First-principles data

r2SCAN+rVV10 predicts that the (22-1) surface of C10H10Cl4MnN2 (C2/c) (ending in H (out of HCl) over half a plane of H, Cl (out of HCl) and CH, from the bulk band edges) has a VBM depth below vacuum of 5.06 eV.
r2SCAN meta-GGA predicts that the TmPdAl(101) surface (#62) (terminated by TmPd over Tm) has an isotropic part of the surface stress tensor (positive for tension) of 1.9 N/m.
HSE06 hybrid DFT gives Si on C's site next to a vacancy of C in C (Fd-3m) an association energy (positive = bound) for EF at the VBM of 4.02 eV, an association energy (positive = bound) for EF at midgap of 6.13 eV, an association energy (positive = bound) for EF at the CBM of 8.27 eV and an association energy (positive = bound) for neutral defects of 4.94 eV.
r2SCAN+U+rVV10 predicts that CrSb2F12 (#2) has a single-layer electron affinity of 5.50 eV, a net magnetic moment of the monolayer of 4 μB per formula unit, a monolayer thickness between outermost atomic centers of 7.29 angstrom, an interlayer spacing in the crystal of 8.12 angstrom and a closest atomic contact between neighboring layers of 2.77 angstrom.
HSE06 hybrid DFT predicts that the (112) surface of CrVO4-type InPO4 (Cmcm) (ending in O over O and O, from the bulk band edges) has a VBM depth below vacuum of 9.17 eV.
r2SCAN with HSE06 band edges gives substitutional Al on the Mg site (Al_Mg) in MgB2C2 (#64) (defect on 8d at 0.15, 0, 0, under the growth conditions where it forms most easily) a formation energy at the VBM for charge state +1 of -0.47 eV and a formation energy at the VBM for charge state 0 of 1.37 eV.
r2SCAN with HSE06 band edges predicts that Sr on Ag's site in Ag4P2S7 (C2/c) (site 8f at 0.04 0.22 0.05, in the growth that favours it most) has a formation energy at the VBM for charge state +1 of 0.21 eV, a formation energy at the VBM for charge state 0 of 2.05 eV and a formation energy at the VBM for charge state -1 of 3.52 eV.
r2SCAN meta-GGA gives the Si-F pair (Si_In–F_O) in cubic In2O3 a lowest energy found relative to the nearest-neighbour configuration for defects 4.78 Å apart in charge state +2 of 0.63 eV and a lowest energy found relative to the nearest-neighbour configuration for defects 4.98 Å apart in charge state +2 of 0.31 eV.
r2SCAN+rVV10 with HSE06 band edges predicts that substitutional N on the Se site (N_Se) in cubic CdSe (#216) (remark: further charges may be stable) has an unpaired electron number in the q = 0 state of 1 and an unpaired electron number in the q = -1 state of 0.00.
HSE06 hybrid DFT predicts that the La-Ge pair (La_Zr–Ge_Zr) in monoclinic ZrO2 (#14) has a metastable (-1/-2) double acceptor level above the valence band of 4.47 eV, a metastable (-1/-2) double acceptor level below the conduction band of 0.74 eV, a metastable (-2/-3) triple acceptor level above the valence band of 3.67 eV and a metastable (-2/-3) triple acceptor level below the conduction band of 1.53 eV.
r2SCAN with HSE06 band edges gives a P vacancy defect (v_P) in Ag2Cd3P10 (#160) (site 9b, x/a = 0.18, y/b = 0.82, z/c = 0.24) an unpaired electron number in the q = +1 state of 0.00, an unpaired electron number in the q = 0 state of 1 and an unpaired electron number in the q = -1 state of 0.00.
r2SCAN with HSE06 band edges gives La vacancy in La2Zr2O7 (Fd-3m) (in the growth that favours it most) a defect formation energy at mid-gap of 0.40 eV.